Simulation summary

[DFT (r2SCAN)] Fe4Ir2GaGe (P-4m2), neutral vacant Ga site, 32-atom simulation cell: DOS within ~0.4 eV of EF = 0.543 states/eV per atom, degree of spin polarisation around EF = -37.92 %, net spin magnetic moment per cell = 45.01 μB, maximum local spin moment = 3.034 μB
[DFT-PBEsol] Mn6CN2 (P-31m): DOS within ~0.4 eV of EF = 0.900 states/eV per atom, degree of spin polarisation around EF = 15.46 %, maximum local spin moment = 1.689 μB
[DFT (LDA)] CoPtCu4 (P-3m1), (10-10) slab, t_film = 4.5 Å: work function φ = 4.95 eV
[hybrid DFT (HSE06)] Rb2RuCl4Br2 (I4/mmm), (100) surface, 3.6 Å film: VBM depth below vacuum = 6.97 eV